crystal  space group  theory  result
Na2RbRhCl6  R3  HSE  crystal density 2.665 g/cc; avg. NN distance rNN 2.530 Å; lattice parameter along the a axis 6.994 Å; lattice constant c 19.73 Å; avg. NN distance at the Rb site (6 neighbors) 3.244 Å
W3S8O  Cmmm  r²SCAN  crystal density 4.336 g/cc; avg. NN distance rNN 2.269 Å; lattice parameter along the a axis 9.101 Å; unit-cell edge length b 15.68 Å; lattice constant c 4.422 Å; O–neighbour distance averaged over the 2 closest atoms 2.211 Å
Sc2NbGaC  P4/mmm  r²SCAN  crystal density 5.220 g/cc; avg. NN distance rNN 2.362 Å; lattice parameter along the a axis 4.422 Å; lattice constant c 4.304 Å; avg. NN distance at the Nb site (2 neighbors) 2.152 Å
Ag2Zn2In2TeSe5  P1  r²SCAN  crystal density 5.599 g/cc; avg. NN distance rNN 2.516 Å; lattice parameter along the a axis 7.329 Å; unit-cell edge length b 7.356 Å; lattice constant c 7.405 Å; Te–neighbour distance averaged over the 4 closest atoms 2.702 Å
Cs3KRb2Au3Cl3  Cm  r²SCAN  crystal density 4.388 g/cc; avg. NN distance rNN 3.349 Å; lattice parameter along the a axis 8.378 Å; unit-cell edge length b 14.51 Å; lattice constant c 8.599 Å; conventional unit-cell parameter β 109.0 deg
GaAl3As4  Cm  r²SCAN  crystal density 4.089 g/cc; avg. NN distance rNN 2.454 Å; lattice parameter along the a axis 14.89 Å; unit-cell edge length b 4.006 Å; lattice constant c 6.929 Å; conventional unit-cell parameter β 117.7 deg
MnV3P2  I4mm  r²SCAN  crystal density 5.793 g/cc; avg. NN distance rNN 2.393 Å; lattice parameter along the a axis 3.478 Å; lattice constant c 12.78 Å; avg. NN distance at the Mn site (5 neighbors) 2.482 Å
InIBr2  Cm  HSE06+D3  crystal density 4.625 g/cc; avg. NN distance rNN 2.746 Å; lattice parameter along the a axis 7.033 Å; unit-cell edge length b 12.02 Å; lattice constant c 7.191 Å; conventional unit-cell parameter β 108.4 deg
IrPtCu  P4/nmm  r²SCAN  crystal density 18.24 g/cc; avg. NN distance rNN 2.595 Å; lattice parameter along the a axis 2.735 Å; lattice constant c 10.97 Å; avg. NN distance at the Ir site (12 neighbors) 2.721 Å
As2TeSeCl2  P-1  rVV10  crystal density 4.393 g/cc; avg. NN distance rNN 2.701 Å; lattice parameter along the a axis 6.708 Å; unit-cell edge length b 7.712 Å; lattice constant c 7.720 Å; Se–neighbour distance averaged over the 3 closest atoms 2.612 Å
PbCd4SeTe4  I4/mmm  r²SCAN  crystal density 7.299 g/cc; avg. NN distance rNN 2.989 Å; lattice parameter along the a axis 4.306 Å; lattice constant c 30.59 Å; avg. NN distance at the Cd site (6 neighbors) 3.044 Å
LaIn2AuO6  P-1  r²SCAN  crystal density 7.941 g/cc; avg. NN distance rNN 2.084 Å; lattice parameter along the a axis 3.889 Å; unit-cell edge length b 5.698 Å; lattice constant c 6.673 Å; avg. NN distance at the La site (6 neighbors) 2.484 Å